DFT results

crystal & system & method & remark & net growth per cycle (GPC) of Rh at 100 °C [atoms/nm²] & net growth per cycle (GPC) of Rh at 200 °C [atoms/nm²] & net growth per cycle (GPC) of Rh at 300 °C [atoms/nm²] & net growth per cycle (GPC) of Rh at 400 °C [atoms/nm²] \\
\hline
RhCp(cod)/HCOOH thermal ALD process for Rh on Rh(111) & doses: 10 Pa for 2 s then 100 Pa for 10 s, with 5 s purges, cod: 1,5-cyclooctadiene & a mean-field microkinetic model on r²SCAN+rVV10//rev-vdW-DF2 (worse than guessing on published processes) & this model missed its lab check; the model has no sink for the precursor's carbon, so any that stays limits growth; the slab's lower magnetic state isn't used; no growth of Rh, with solid C favoured; that may be false, as this functional puts deposition too far uphill & 0.00 & 0.00 & 0.00 & 0.00 \\